Simulation summary

Within PBEsol, the (11-22) surface of SrPd6Sn4 (P-6m2) is found to have a work function of 4.04 eV.